Simulation summary

Formula & System & Theory & Remark & Thermodynamic charge-state transition energy (+2/+1) measured from the valence band top of 4H-SiC [eV] \\
\hline
N_C + H near the 4H-SiC/SiO$_{2}$ interface (polar faces) & at a depth of 3.9 Å in 4H-SiC, measured from interface 1 between its Si face (0001) and SiO$_{2}$ & HISS & one site in one model; a metastable level in HSE06; the passivant doesn't stay bonded at the defect; its depth differs with its charge; the same calculation in HSE06 missed its lab check & 2.02 \\